Calculated properties

At the DFT (PBEsol) level, CsPd<sub>5</sub>TlTe<sub>2</sub> (P4/mmm) shows a line resistivity at 8 nm linewidth and 300 K (square cross-section, spin-orbit effects included) of 34.4 μΩ cm. According to DFT (r2SCAN), NaHg<sub>3</sub> (Pm-3m) has an electrical resistivity at 300 K of 23 μΩ cm.